Calculated properties

| Crystal | Space group | System | Theory | E_vac − EF [eV] | experimental value |
|---|---|---|---|---|---|
| tetragonal Y2Rh3AuHg2(113) surface | P-4m2 | - | r2SCAN+rVV10 | 4.02 | - |
| tetragonal ordered AuGa1.5Al0.5(101) surface | P4/nmm | - | r²SCAN | 4.49 | - |
| rhombohedral Pb2SbF(0001) surface | R-3m | - | r2SCAN+rVV10 | 3.87 | - |
| cubic Co8B(210) surface | Fm-3m | - | r²SCAN | 4.41 | - |
| rhombohedral Co7H(0001) surface | R-3m | - | r²SCAN | 5.01 | - |
| Tb2CdGe2 | P4/mbm | (201) surface | r²SCAN | 3.79 | - |
| monoclinic La3Rh2Ge4(20-1) surface | C2/m | - | r²SCAN | 2.62 | - |
| rhombohedral Ta2Mn3Co(10-17) surface | R-3m | - | r²SCAN | 3.94 | - |
| Mn5ZnN2 | Cmmm | (100) surface | r²SCAN | 3.82 | - |
| tetragonal Mo4O5(110) surface | I41/amd | - | r²SCAN | 4.28 | - |
| Fe7Co3Al10 | P2/m | (11-4) surface | GGA-PBEsol | 4.73 | - |
| orthorhombic ordered WGe0.5Si1.5(001) surface | Pmma | - | r²SCAN | 4.40 | - |
| tetragonal ThCo2(112) surface | I41/amd | - | r²SCAN | 3.63 | - |
| tetragonal Cs2SrAu2Bi2(001) surface | I41/amd | - | r2SCAN+rVV10 | 2.60 | - |
| tetragonal WPt3(114) surface | I4/mmm | - | r²SCAN | 4.91 | - |
| tetragonal Ta2RuSi(110) surface | P42/n | - | r²SCAN | 4.17 | - |
| YAlB4 | Pbam | (211) surface | r²SCAN | 3.97 | - |
| Mn2Co2Al3 | I4/mmm | (107) surface | r²SCAN | 4.69 | - |
| tetragonal V5B2As(001) surface | I4/mcm | - | GGA-PBEsol | 4.48 | - |
| hexagonal Nb3Mn3BeSi2(20-21) surface | P-62m | - | r²SCAN | 4.30 | - |
| hexagonal Mn2Fe3Ge(10-12) surface | P63/mmc | - | r²SCAN | 3.88 | - |
| trigonal ScRe2C2(10-10) surface | P-3m1 | - | r²SCAN | 3.83 | - |
| tetragonal Cr2Mn3(102) surface | I4/mmm | - | r2SCAN+rVV10 | 3.87 | - |
| NbB | I41/amd | (116) surface | r²SCAN | 3.47 | NbB (Cmcm): work function 3.61 eV (298 K) |